r2SCAN predicts that BCPt₆Sr₂ (P4mm) ((2,2) superlattice) has a density of 13.86 g/cm³, a mean distance to the nearest neighbour of 2.284 Å, a lattice constant a of 4.035 Å, a lattice constant c of 20.14 Å, a mean distance from B to its 5 nearest neighbours of 2.197 Å and a mean distance from C to its 5 nearest neighbours of 2.156 Å.
HSE06 gives Cs2LuScTe4 (R-3m) (1 + 1 superlattice) a density of 5.546 g/cm³, a mean distance to the nearest neighbour of 3.211 Å, a lattice constant a of 4.415 Å, a lattice constant c of 52.99 Å, a mean distance from Lu to its 6 nearest neighbours of 3.054 Å and a mean distance from Sc to its 6 nearest neighbours of 2.988 Å.
r2SCAN gives AuCu₂GaS₄ (I4̄2m) a density of 5.675 g/cm³, a mean distance to the nearest neighbour of 2.294 Å, a lattice constant a of 5.398 Å, a lattice constant c of 10.48 Å and a mean distance from S to its 4 nearest neighbours of 2.317 Å.
r2SCAN gives ordered W₀.₅Mo₀.₅Ru (P4/mmm) (remark: doubtful) a density of 13.61 g/cm³.
r2SCAN predicts that Y4Ru2Zn2BC (Pmma) (2 + 2 superlattice) has a density of 6.047 g/cm³, a mean distance to the nearest neighbour of 2.403 Å, a lattice constant a of 7.080 Å, a lattice constant b of 3.889 Å, a lattice constant c of 14.19 Å and a mean distance from C to its 2 nearest neighbours of 1.945 Å.
PBEsol gives Fe₂Ni₂TaZn (P4̄m2) ((2,2) superlattice) a density of 11.06 g/cm³, a mean distance to the nearest neighbour of 2.436 Å, a lattice constant a of 4.643 Å, a lattice constant c of 6.623 Å, a mean distance from Fe to its 6 nearest neighbours of 2.319 Å and a mean distance from Ni to its 6 nearest neighbours of 2.338 Å.
r2SCAN predicts that LiMg₂Y (P4/mmm) ((1,1) superlattice) has a density of 2.466 g/cm³, a mean distance to the nearest neighbour of 3.088 Å, a lattice constant a of 3.542 Å, a lattice constant c of 7.753 Å, a mean distance from Y to its 8 nearest neighbours of 3.349 Å and a mean distance from Li to its 8 nearest neighbours of 3.001 Å.
PBEsol gives PTeS2 (P1) a density of 3.178 g/cm³, a mean distance to the nearest neighbour of 2.205 Å, a lattice constant a of 4.801 Å, a lattice constant b of 6.035 Å, a lattice constant c of 8.858 Å and a mean distance from P to its 3 nearest neighbours of 2.142 Å.
r2SCAN gives ordered Ba₀.₅Ca₀.₅CuAs₀.₅Sb₀.₅ (Pmm2) ((2,2) superlattice) a density of 5.623 g/cm³, a mean distance to the nearest neighbour of 2.748 Å, a lattice constant a of 4.388 Å, a lattice constant b of 8.840 Å, a lattice constant c of 15.26 Å and a mean distance from Ca to its 12 nearest neighbours of 3.331 Å.
r2SCAN gives Ni₆SbSn (R3̄m) ((2,2) superlattice) a density of 9.789 g/cm³, a mean distance to the nearest neighbour of 2.595 Å, a lattice constant a of 5.221 Å, a lattice constant c of 25.55 Å, a mean distance from Sn to its 12 nearest neighbours of 2.613 Å and a mean distance from Sb to its 12 nearest neighbours of 2.606 Å.
r2SCAN predicts that Hf2Zr2CN2 (I-4m2) (1 + 1 superlattice) has a density of 9.927 g/cm³, a mean distance to the nearest neighbour of 2.251 Å, a lattice constant a of 4.600 Å, a lattice constant c of 9.163 Å, a mean distance from Hf to its 4 nearest neighbours of 2.295 Å and a mean distance from Zr to its 4 nearest neighbours of 2.276 Å.
PBEsol predicts that LiSmTe2 (R-3m) has a density of 5.996 g/cm³, a mean distance to the nearest neighbour of 3.034 Å, a lattice constant a of 4.403 Å, a lattice constant c of 20.42 Å and a mean distance from Li to its 6 nearest neighbours of 3.009 Å.
r2SCAN gives Hf2Ni8AgHg (Pmn21) (2 + 2 superlattice) a density of 12.08 g/cm³, a mean distance to the nearest neighbour of 2.520 Å, a lattice constant a of 4.799 Å, a lattice constant b of 9.593 Å, a lattice constant c of 6.777 Å and a mean distance from Hg to its 16 nearest neighbours of 2.851 Å.
r2SCAN predicts that BiNb₂O₈Sb (Cm) ((1,1) superlattice) has a density of 6.415 g/cm³, a mean distance to the nearest neighbour of 1.994 Å, a lattice constant a of 15.16 Å, a lattice constant b of 3.899 Å, a lattice constant c of 5.647 Å and a β of the conventional cell of 92.09 °.
r²SCAN+D3(BJ) gives NbSe₄V (R3m) ((2,2) superlattice) a density of 6.027 g/cm³, a mean distance to the nearest neighbour of 2.547 Å, a lattice constant a of 3.427 Å, a lattice constant c of 74.70 Å, a mean distance from V to its 6 nearest neighbours of 2.505 Å and a mean distance from Nb to its 6 nearest neighbours of 2.591 Å.
r2SCAN gives ordered In₀.₅Ga₀.₅As (P3m1) ((2,2) superlattice) a density of 5.420 g/cm³, a mean distance to the nearest neighbour of 2.519 Å, a lattice constant a of 4.151 Å, a lattice constant c of 13.73 Å, a mean distance from In to its 4 nearest neighbours of 2.603 Å and a mean distance from Ga to its 4 nearest neighbours of 2.506 Å.